At the DFT (r2SCAN) level, monoclinic Pt2BiSbSe2 in #6 (remark: doubtful: the average over energy may be far from the value at the Fermi level itself, and can even change the other way) shows a N(E) within ~0.4 eV of EF of 0.433 states/eV per atom.
At the vdW-DF-cx level, S substituting for O (S_O) (site 4 of 4) in monoclinic BaPbZr2O6 in #8 (1 in 18) shows a theoretical widest band gap in the vicinity of the Fermi level of 3.193 eV and a theoretical energy of the lowest unoccupied state relative to the highest occupied state of 3.193 eV.
At the DFT (r2SCAN) level, hexagonal HfMn2 in #194 shows a N(E) within ~0.4 eV of EF of 0.775 states/eV per atom, an electron spin polarization in an energy window around EF of 27.00 % and a maximum atom-resolved spin moment of 2.458 μB.
According to MACE-MPA-0+D3(BJ) (machine-learned potential), rhombohedral ThOHCl in #166 has an elastic stiffness constant C44 of 13.80 GPa and a νH of 0.277.
At the DFT (r2SCAN) level, rhombohedral LiZrCuAu3 in #160 (remark: doubtful: the cell and its end members may not have kept one structure) shows an energy of mixing ΔE_mix (reference states: LiZrCu4 and LiZrAu4, both in space group F-43m) of -65.65 meV atom⁻¹.
At the DFT (r2SCAN) level, a neutral Ba vacancy (V_Ba) (14-fold site) in hexagonal Ba4CaAl5Sn in #187 (33-atom cell, from the pure elements) shows an E_form of 1.76 eV.
At the DFT (LDA) level, a (100)-oriented tetragonal SrNiAgGe surface in #129 (7.9 Å film) shows a N(E) within ~0.2 eV of EF of 0.496 states/eV per atom.
According to hybrid DFT (HSE06), a (11-20)-oriented rhombohedral Rb2K2BeAs2 surface in #166 (8.5 Å film) has an ionisation energy of 2.93 eV.